First-principles data

Q: What does PET-MAD-S 1.6+D3(BJ) (machine-learned potential) give for monoclinic Be2Cd2Se3S in #8?
A: The compression modulus is 65 GPa.

Task: estimate the PET-OMat-S+D3(BJ) (machine-learned potential) result for orthorhombic Be2SnZn2S5 in #44 (remark: doubtful: the cell is unstable against strain in DFT).
Answer: compression modulus 58 GPa

Q: What does PBEsol give for tetragonal Ca2AuAl7 in #115?
A: The compression modulus is 67 GPa.

Task: estimate the BEEF-vdW result for MoVS2Se2 in P3m1.
Answer: compression modulus 31 GPa

Q: What does PBEsol give for CsCa2TaO5 in Immm?
A: The compression modulus is 116 GPa.

Q: What does PET-OMat-S (machine-learned potential) give for NbPt3 in I4/mmm?
A: The compression modulus is 246 GPa.

Q: What does vdW-DF2 give for cubic KLiSO4 in #216?
A: The compression modulus is 44 GPa.

Task: estimate the HSE06 result for orthorhombic La2Al3Si in #25.
Answer: compression modulus 74 GPa

Task: estimate the PET-OMat-S (machine-learned potential) result for monoclinic Ti6NbMoGe4 in #12.
Answer: compression modulus 134 GPa

Q: What does PBEsol give for hexagonal Hg3S2Se in #186?
A: The compression modulus is 56 GPa.

Task: estimate the PBEsol result for hexagonal ZrWC in #189.
Answer: compression modulus 254 GPa

Q: What does PBEsol give for 1T-PtTe2?
A: The compression modulus is 65 GPa.

Task: estimate the PBEsol result for cubic MgTiNiCu in #216.
Answer: compression modulus 127 GPa

Task: estimate the PBEsol result for tetragonal Ti2Pt2SiGe in #115.
Answer: compression modulus 174 GPa

Task: estimate the PBEsol result for tetragonal TiMo2Pt in #131.
Answer: compression modulus 250 GPa

Q: What does MACE-MPA-0 (machine-learned potential) give for rhombohedral Cd5Hg3Se4Te4 in #160?
A: The compression modulus is 36 GPa.